Calculated properties

hexagonal Al5Ba3SnSr2 (P-6m2, #187) by r²SCAN -> colour CIELAB (L*) 77, colour CIELAB (a*) -1, colour CIELAB (b*) 1, colour CIELAB (C*) 2
tetragonal Hf2Pt9Sb (P4/mmm, #123) by r²SCAN -> colour CIELAB (L*) 80, colour CIELAB (a*) -1, colour CIELAB (b*) -1, colour CIELAB (C*) 2
tetragonal AlInSc2 (P4/mmm, #123) by r²SCAN -> colour CIELAB (L*) 75, colour CIELAB (a*) 1, colour CIELAB (b*) -1, colour CIELAB (C*) 2
Co2Pd2AsP (P4mm) by r²SCAN -> colour CIELAB (L*) 75, colour CIELAB (a*) -1, colour CIELAB (b*) 6, colour CIELAB (C*) 6
Y6Sb3TeSe2 (C2/m) by r²SCAN+rVV10 -> colour CIELAB (L*) 60, colour CIELAB (a*) -3, colour CIELAB (b*) -6, colour CIELAB (C*) 7
tetragonal AsLaPRh2 (P4/nmm, #129) by r²SCAN -> colour CIELAB (L*) 72, colour CIELAB (a*) 6, colour CIELAB (b*) 2, colour CIELAB (C*) 6
cubic Os4Sb12Sr (Im-3, #204) by r²SCAN -> colour CIELAB (L*) 75, colour CIELAB (a*) 2, colour CIELAB (b*) -2, colour CIELAB (C*) 2
orthorhombic Al4Y3 (Immm, #71) by r²SCAN -> colour CIELAB (L*) 75, colour CIELAB (a*) 2, colour CIELAB (b*) 4, colour CIELAB (C*) 4
rhombohedral AlBiSe2 (R-3m, #166) by r²SCAN+rVV10 -> colour CIELAB (L*) 68, colour CIELAB (a*) -14, colour CIELAB (b*) -2, colour CIELAB (C*) 14
orthorhombic AlCuPd3 (Cmcm, #63) by r²SCAN -> colour CIELAB (L*) 81, colour CIELAB (a*) 0.00, colour CIELAB (b*) 5, colour CIELAB (C*) 5
rhombohedral HfRu4Y3 (R-3m, #166) by r²SCAN -> colour CIELAB (L*) 73, colour CIELAB (a*) 1, colour CIELAB (b*) 9, colour CIELAB (C*) 9
BaCu5Si2 (Immm) by r²SCAN -> colour CIELAB (L*) 71, colour CIELAB (a*) 4, colour CIELAB (b*) 1, colour CIELAB (C*) 4
Hf3Au2Zn4 (C2/m) by r²SCAN -> colour CIELAB (L*) 80, colour CIELAB (a*) -1, colour CIELAB (b*) 6, colour CIELAB (C*) 6
hexagonal B4MgTa (P6/mmm, #191) by r²SCAN -> colour CIELAB (L*) 75, colour CIELAB (a*) 1, colour CIELAB (b*) 9, colour CIELAB (C*) 9
Zr2Pd3 (I4/mmm) by r²SCAN -> colour CIELAB (L*) 67, colour CIELAB (a*) 7, colour CIELAB (b*) -1, colour CIELAB (C*) 7
tetragonal Ca2InPd5 (I4/mmm, #139) by r²SCAN -> colour CIELAB (L*) 79, colour CIELAB (a*) 1, colour CIELAB (b*) 3, colour CIELAB (C*) 4
Mg3AgGa4 (Immm) by r²SCAN -> colour CIELAB (L*) 90, colour CIELAB (a*) 2, colour CIELAB (b*) -1, colour CIELAB (C*) 2
tetragonal CuNi5Zn4 (P4/mmm, #123) by r²SCAN -> colour CIELAB (L*) 81, colour CIELAB (a*) -2, colour CIELAB (b*) 13, colour CIELAB (C*) 13
CaMg3Ni (Cmmm) by r²SCAN -> colour CIELAB (L*) 86, colour CIELAB (a*) -1, colour CIELAB (b*) 1, colour CIELAB (C*) 1
orthorhombic GaHfSn (Cmcm, #63) by r²SCAN -> colour CIELAB (L*) 80, colour CIELAB (a*) -1, colour CIELAB (b*) 2, colour CIELAB (C*) 2
orthorhombic AuCoPa (Cmcm, #63) by r²SCAN -> colour CIELAB (L*) 78, colour CIELAB (a*) -1, colour CIELAB (b*) -1, colour CIELAB (C*) 1
hexagonal AgAuCuMg3Y3 (P-6, #174) by r²SCAN -> colour CIELAB (L*) 85, colour CIELAB (a*) -2, colour CIELAB (b*) 9, colour CIELAB (C*) 9
orthorhombic MgRh5Sc6 (Immm, #71) by r²SCAN -> colour CIELAB (L*) 71, colour CIELAB (a*) 5, colour CIELAB (b*) 10, colour CIELAB (C*) 11
MnPd2Ag (P4/mmm) by r²SCAN -> colour CIELAB (L*) 83, colour CIELAB (a*) 0.00, colour CIELAB (b*) -1, colour CIELAB (C*) 1